Within DFT (r2SCAN), NbWIr2O8 (space group Pm, No. 6) is found to have an electronic density of states near the Fermi level (within about 0.4 eV) of 0.367 states/eV per atom.
Within DFT (PBE), MnRhSi (space group Pnma) is found to have an electronic density of states near the Fermi level (within about 0.4 eV) of 0.539 states/eV per atom, a spin polarisation in the vicinity of the Fermi level of -27.60 % and a maximum atom-resolved spin moment of 3.368 Bohr magnetons.
InB7N8 (space group Pmm2, No. 25) was studied in PBE+D3(BJ), where its electronic density of states near the Fermi level (within about 0.4 eV) equals 0.046 states/eV per atom.
Within DFT-LDA, Co3Ni2Cu3Al8 (space group Pmm2) (at 5 GPa) is found to have an electronic density of states near the Fermi level (within about 0.4 eV) of 0.397 states/eV per atom and a spin polarisation in the vicinity of the Fermi level of 1.85 %.